Q: What does r²SCAN give for In3Au2Ba2 [C2/m]?
A: The shear modulus μ is 16.4 GPa, the tensile modulus is 43.9 GPa, the Poisson's ratio ν is 0.34, the volumetric mass density is 8.30 g/cc, the B is 43.8 GPa and the universal anisotropic index is 0.32.

Q: What does r²SCAN give for AmLaLiSbO6 [P-1]?
A: The spontaneous magnetization is 0.55 T.

Task: estimate the r²SCAN result for ZnGd3O [Pm-3m] (remark: metallic, and in good metals electrons carry most of the heat).
Answer: bulk-to-shear modulus ratio 1.66, longitudinal sound velocity v_L 4.13 km s⁻¹, shear-wave speed c_s 2.39 km s⁻¹, average acoustic velocity 2.65 km s⁻¹, Debye temp. 282 K and minimum lattice thermal conductivity 0.63 W/mK

Q: What does r²SCAN give for ZnAg2BaF8 [P-1]?
A: The spacing between the uppermost valence band and the next one of like spin is 0.11 eV.

Task: estimate the r²SCAN result for Y4GePS2 [P2/m].
Answer: C44 70.6 GPa, C55 70.2 GPa, C66 59.1 GPa, C15 -18.8 GPa, C25 16.2 GPa and C35 0.3 GPa

Q: What does r²SCAN give for the 193Ir Mössbauer parameters of IrYSb [Pnma]?
A: The Ir IS vs. Ir metal is -0.05 mm/s.

Q: What does r2SCAN+rVV10 shifted to the HSE06 gap give for YSI [Pmmn]?
A: The long-wavelength limit of the optical refractive index n_∞ is 2.16, the clamped-ion dielectric permittivity ε(∞) is 4.67, the n at 589 nm is 2.27, the long-wavelength birefringence is 0.087, the optical birefringence at 589 nm is 0.109 and the V-number is 15.

Q: What does r2SCAN+U give for Li2VF5·H2O [P-1]?
A: The V 3d electron count per atom (filled states) is 2.9, the mean energy of the filled vanadium 3d states measured from the valence band edge is -2.27 eV, the O 2p electron count per atom (filled states) is 5.0, the mean energy of the filled oxygen 2p states measured from the valence band edge is -6.09 eV, the H 1s electron count per atom (filled states) is 0.3 and the mean energy of the filled hydrogen 1s states measured from the valence band edge is -8.87 eV.